When a substitutional carbon impurity at the oxygen site (C<sub>O</sub>) in In<sub>6</sub>WO<sub>12</sub> in R-3, #148 (site 18f at 0.02 0.18 0.88) is calculated with r2SCAN with HSE06 band edges (remark: further charges may be stable), the unpaired electrons (charge +4) is 0.00 and the unpaired electrons (charge +3) is 1.
We ran DFT-HSE06 on Mg on La's site in cubic La2O3 in Ia-3 (site 8a at 0 0 0) (remark: further charges may be stable) and found that its transition level above valence band (+2/+1) is 0.65 eV, its transition level below conduction band (+2/+1) is 4.29 eV, its transition level above valence band (+1/-1) is 1.34 eV and its transition level below conduction band (+1/-1) is 3.60 eV.
When a niobium-site vacancy (V<sub>Nb</sub>) in Sr<sub>2</sub>DyNbO<sub>6</sub> in P2<sub>1</sub>/c, #14 is calculated with r2SCAN with HSE06 band edges, the emission width at 300 K (hole capture at charge -2) is 0.69 eV.
When Ba<sub>2</sub>(O<sub>2</sub>)F<sub>2</sub>(001) surface in C2/m, #12 (F-terminated, with Ba beneath) is calculated with DFT-r2SCAN, the tensile surface stress averaged over directions is 0.9 N/m.
We ran r2SCAN with HSE06 band edges on an indium-site vacancy (V<sub>In</sub>) in luzonite-type In<sub>0.25</sub>Ga<sub>0.75</sub>P in P-43m, #215 (remark: further charges may be stable) and found that its unpaired electrons (charge +3) is 0.00, its unpaired electrons (charge +1) is 0.00, its unpaired electrons (charge -1) is 2, its unpaired electrons (charge -2) is 1 and its unpaired electrons (charge -3) is 0.00.
We ran r2SCAN+rVV10 on BaAg<sub>2</sub>SnSe<sub>4</sub>(010) surface in I222, #23 (terminated by 2 Se, with BaAg<sub>2</sub>Sn beneath) and found that its surface energy is 0.4 J/m2.
When Ni migration by the interstitial mechanism in LaAlO3 (rhombohedral, charge +1, unpaired electrons: 1) is calculated with RPA+ on r2SCAN's orbitals (remark: this method missed its lab check), the migration barrier (in all three dimensions) is 2.09 eV.
When V<sub>2</sub>WO<sub>8</sub>(010) surface in Cm, #8 (V<sub>2</sub>WO<sub>8</sub>-terminated, with V<sub>2</sub>WO<sub>8</sub> beneath, from the bulk band edges) is calculated with DFT-HSE06, the electron affinity is 6.0 eV.